First-principles data

crystal  case  theory  remark  result
Si2N2O with an amorphous structure  reaction Si-O + NH3 → Si-NH2 + H-O of one molecule with one Si-O bond, single site chosen for a low-energy transition state: bond length 1.63 Å, Si under attack with 3 O and 1 N neighbors, departing O with 2 Si neighbors and a bond angle of 122°  r2SCAN on r2SCAN+rVV10 geometries  barely checked against measurements; a learned potential made the glass; probably about 0.2 eV too low, to judge by coupled cluster on molecules; the attacked bond doesn't fully break  ΔE‡ (relative to the separated gas molecule and glass) 0.75 eV; activation energy relative to the molecule's lowest-energy state next to the bond 1.45 eV
vacancy-compensated Er-doped HfO2 (monoclinic, P21/c) with 6.25% Er on cation sites and 1.56% vacancies on O sites  -2% biaxial strain relative to the polar phase's (001) plane, lowest-energy orientation for this phase, one Hf30Er2O63 SQS cell  r2SCAN+rVV10  -  mass density 10.331 g/cm³; effective polar-mode frequency 361 cm^-1
solid Al(thf)Cl3  molecular crystal, space group P21, hypothetical packing copied from the Ga analogue  r2SCAN+rVV10//rev-vdW-DF2  the same calculation in rev-vdW-DF2 missed its lab check on differences between like compounds  static-lattice sublimation energy 105.8 kJ mol⁻¹; solid-to-gas enthalpy change at 298 K 101.2 kJ mol⁻¹
Ru(0001), with a full layer of H in fcc hollows  reaction HfCp(NMe2)3 → C11H22HfN3* + H* (by C-H scission; HfCp(NMe2)3 = (cyclopentadienyl)tris(dimethylamido)hafnium), 1.01 nm² cell  optB88-vdW//r2SCAN+rVV10  r2SCAN+rVV10 missed its lab check on barriers; a lower, reacted state exists  activation energy from the adsorbed state 1.31 eV
monoclinic (P21/c) ZrO2 with Sr on 3.12% of the cation sites and compensating vacancies on 1.56% of the O sites  clamped to the polar phase's (001) plane at -2% biaxial strain, in its own lowest orientation, one quasi-random Zr31SrO63 cell  r2SCAN meta-GGA  not checked against measurements  shortest edge length of the pseudo-cubic unit cell 4.976 angstrom; bpc (apc ≤ bpc ≤ cpc) 5.191 angstrom; largest pseudocubic lattice parameter 5.407 angstrom
amorphous SiO2 with a surface F coverage of 4.1 nm⁻²  etch step (*O)2SiF2 + H(g) → (*O)SiHF2 + *O• (H• breaking the Si-O back bond, from the Si side), initial bond lengths of one Si at the site: Si–F 1.56, 1.58 Å and Si–O 1.60, 1.61 Å, 1.60 Å bond cleaved, 1.45 nm² cell  transition-state theory on r2SCAN+rVV10  this method missed its lab check on barriers; a lower path may exist; one patch of a glass that a learned potential made; one site of one small amorphous model; semilocal DFT tends to lower or remove radicals' barriers; the surface is metastable, as it has a lower form  log10 of the forward rate per vacant site (s⁻¹) from the gas at a reactant partial pressure of 1 Torr and 25 °C -34.9; log10 of the forward rate per vacant site (s⁻¹) from the gas at a reactant partial pressure of 1 Torr and 250 °C -17.6; log10 of the forward rate per vacant site (s⁻¹) from the gas at a reactant partial pressure of 1 Torr and 600 °C -8.4
TiN/Al0.67Sc0.33N/TiN stack in short circuit ((0001)-oriented wurtzite film, Ti-terminated (111) electrodes)  8 cation planes thick, ordered alloy with zigzag chains of the rarer cation, at -2% biaxial strain, rock-salt TiN strained to fit the film, abrupt single-domain model  TASK on r2SCAN+rVV10 geometries  not checked against measurements; the electrode is strained by up to 7.5%  through-thickness electric field in the film (positive along P, negative against it) 7.2 MV/cm
alpha-aluminum oxide  palladium dopant on an aluminum site (PdAl), overall spin moment 2 μB when the defect charge is -1, 1 μB when it is -2  r2SCAN meta-GGA  -  ΔQ (-1/-2) 2.77 amu^½ Å; maximum atomic displacement between charge states -1 and -2 0.23 angstrom